Calculated properties

Formula & Symmetry & Case & Functional & Remark & Result \\
\hline
Cl6Cs2NaTi & Fm-3m & - & r2SCAN & doubtful: the run may have ended in a false, metastable or unconverged electronic or spin state & computed band gap 0.00 eV \\
AlPtV & P63/mmc & without spin polarization & optPBE-vdW & - & density of states within about 0.4 eV of the Fermi level 1.141 states/eV per atom; energy relative to the ferromagnetic start 2.78 meV per V atom \\
MgSe6Sn5 & C2/m & - & HSE06 & - & density 5.718 g/cm³; mean distance to the nearest neighbour 2.848 Å; lattice constant a 7.311 Å; lattice constant b 12.57 Å; lattice constant c 7.312 Å; β of the conventional cell 109.3 ° \\
In2STe2 & R-3m & - & r2SCAN+rVV10 & - & density 6.024 g/cm³; mean distance to the nearest neighbour 2.853 Å; lattice constant a 4.101 Å; lattice constant c 29.35 Å; mean distance from the In site to its 6 nearest neighbours 2.878 Å \\